First-principles data

SnSi7 (space group P21/m), neutral Cu in an interstitial position, 32-atom supercell, Si-rich conditions by DFT-PBEsol => formation energy E_f 1.00 eV
Ca3GeN3 (space group R-3), neutral missing N atom, 28-atom host supercell, chemical potentials taken from the elemental phases by hybrid DFT (HSE06) => formation energy E_f 1.85 eV
YNi3AlB (space group P6/mmm), neutral Al-on-Y antisite (next to 6 B, 12 Ni and 2 Y), 36-atom cell, from the pure elements by r2SCAN+rVV10 => formation energy E_f 1.61 eV
Mn4SnO8 (space group C2/m), neutral O vacancy (site 1 of 3), 26-atom cell, from the pure elements by DFT (r2SCAN) (remark: not the ground state) => formation energy E_f 3.80 eV
Mg3Sc4Cu (space group P4/mmm), neutral Mg-on-Sc antisite defect (13-fold site), 32-atom host supercell, chemical potentials taken from the elemental phases by optPBE-vdW (remark: doubtful: it includes the strain energy of another functional's geometry) => formation energy E_f 0.15 eV
VB3 (space group R-3m), neutral missing vanadium atom, 32-atom supercell, V-rich conditions by DFT (r2SCAN) => formation energy E_f 5.20 eV
Hf2Pt2InSb (space group Fdd2), neutral Li interstitial, 24-atom cell, from the pure elements by DFT (r2SCAN) => formation energy E_f 0.70 eV
Cs2LiPO4 (space group Cmc21), neutral Li vacancy, 32-atom cell, from the pure elements by hybrid DFT (HSE06) (remark: doubtful: it includes the strain energy of another functional's geometry) => formation energy E_f 5.35 eV
MgZr3O (space group Pm-3m), neutral missing Mg atom, 35-atom host supercell, chemical potentials taken from the elemental phases by PET-MAD-S 1.6+D3(BJ) (machine-learned potential) => formation energy E_f 2.92 eV
TiRuZn (space group I4mm), neutral missing Zn atom, 27-atom host supercell, chemical potentials taken from the elemental phases by hybrid DFT (HSE06) (remark: doubtful: it includes the strain energy of another functional's geometry) => formation energy E_f 2.64 eV
Mg3RhAg2 (space group P-3m1), neutral Mg-on-Rh antisite defect, 48-atom host supercell, chemical potentials taken from the elemental phases by TM (remark: doubtful: it includes the strain energy of another functional's geometry) => formation energy E_f 1.07 eV
Y3RhAl3Sn2 (space group P31m), neutral Al-on-Y antisite defect, 27-atom host supercell, chemical potentials taken from the elemental phases by PET-OMat-S (machine-learned potential) => formation energy E_f 1.98 eV
Ru2PtCuAl2 (space group Cmmm), neutral Al vacancy, 24-atom cell, from the pure elements by rev-vdW-DF2 (remark: doubtful: it includes the strain energy of another functional's geometry) => formation energy E_f 3.76 eV
Pb4SnS4Se (space group C2/m), neutral O interstitial, 30-atom cell, from the pure elements by hybrid DFT (HSE06) (remark: doubtful: it includes the strain energy of another functional's geometry) => formation energy E_f -0.30 eV
LaZrPd6 (space group P4/mmm), neutral Pd-on-Zr antisite defect, 32-atom host supercell, chemical potentials taken from the elemental phases by DFT-PBEsol => formation energy E_f 3.86 eV
Y3Rh2AuIn3 (space group P31m), neutral Au-on-Rh antisite defect, 27-atom host supercell, chemical potentials taken from the elemental phases by DFT-PBEsol => formation energy E_f -0.36 eV